Simulation summary

With r2SCAN+D4, we obtain for Se2O5 (P21/c) a lowest optical vibration of 23 cm⁻¹, a highest vibration at Γ, with the longitudinal shift of 1034 cm⁻¹, a total width of the hyperbolic ranges of 405 cm⁻¹ and a lowest polar vibration of 92 cm⁻¹.
With DFT-r2SCAN, we obtain for a (0 0 1)-oriented TaPt2 surface (Cmcm) a work function of 4.96 eV.
Calculations on CaAg2(O2)Br2 (C2/m) with r2SCAN+rVV10 yield a density of 5.53 g/cm³, an energy above competing phases of 139 meV/atom and a cohesive energy of 3.52 eV/atom.
With DFT-r2SCAN, we obtain for a (0001)-oriented Li3Pd2Tl4 surface (P-3m1) a work function of 3.29 eV.
With DFT-r2SCAN, we obtain for a (1 1 0)-oriented Co2P surface (Fm-3m) (no spin) a surface energy of 2.31 J/m2.
With r2SCAN+U, we obtain for GaCrF6 (Imma) a bulk modulus of 66 GPa.
Calculations on CoAl4Si (I4/mcm) (spin-orbit: if heavy) with linear response in r2SCAN yield an electron-phonon coupling λ of 0.52.
With DFT-r2SCAN, we obtain for Sr4TlPb3 (Im-3m) a shear modulus of 9 GPa and a Young's modulus of 26 GPa.
Calculations on Ta3O5F4 (P21) with r2SCAN, from the Fermi surface yield a mean plasma frequency of 2.78 eV.
With r2SCAN+rVV10, we obtain for K2HfTe2Cl (P-3m1) (remark: the magnetic order is undecided) a largest atomic moment of 0.09 μB, a magnetisation of 0.01 T, a size of the spin polarisation at Fermi level of 15 % and a lead of parallel spins over the best other order of 1 meV per magnetic atom.
With r2SCAN, Reuss's bound at 300 K, we obtain for BeZn2GeP2Se2 (P-4m2) a Reuss bulk modulus at 300 K by r2SCAN of 75.5 GPa.
With r2SCAN+rVV10, we obtain for AlZrTe (P4/nmm) a ratio of the second-greatest to the greatest of the three principal plasma energies of 1, a share of sunlight that a flat surface absorbs of 52 %, a transmittance of daylight through a film 10 nm thick of 35 %, a plasmonic quality −ε1/ε2 at 633 nm of 0.00, a reflectance at 633 nm of 38 % and a contrast of the reflectance between polarisations at 633 nm of 2 points.
With DFT-HSE06, we obtain for ordered Ge0.75Si0.25O2 (Cmmm) a calculated band gap of 4.53 eV.
With DFT-r2SCAN, we obtain for TiCo2Be (Fm-3m) a net moment of 0.00 μB/atom.
With DFT-r2SCAN, we obtain for HfZr2O (Pnna) a phonon-limited resistivity at 300 K along the best direction in r2SCAN of 21.39 μΩ cm.
Calculations on CsB3Se5 (P21) with r2SCAN+rVV10 yield a net moment of 0.00 μB/atom.